DFT results

## PtSnSeS2 (C2/m), (010)-plane biaxial strain: -0.75%
rVV10 results
energy relative to the unstrained cell: 0.439 meV/atom
mean in-plane stress, positive in tension: -0.379 GPa

## YAuP (P-6m2)
DFT (PBEsol) results
density of states within about 0.2 eV of the Fermi level: 0.513 states/eV per atom
mean Fermi velocity: 4.783 10⁵ m/s
shear modulus (Hill average): 50.97 GPa
Young's modulus (Hill average): 133.3 GPa
elastic constant C11: 211.2 GPa
elastic constant C12: 131.2 GPa

## ordered W0.4Mo0.6C (P-6m2)
DFT (PBEsol) results
phonon-limited resistivity at 300 K: 9.0 μΩ cm

## A15 V3Sn
DFT (LDA) results
density of states within about 0.2 eV of the Fermi level: 1.637 states/eV per atom